monoclinic Ga1 Ge1 Mg2 (C2) | hybrid DFT (HSE06) | density of states within about 0.4 eV of the Fermi energy: 0.170 states/eV per atom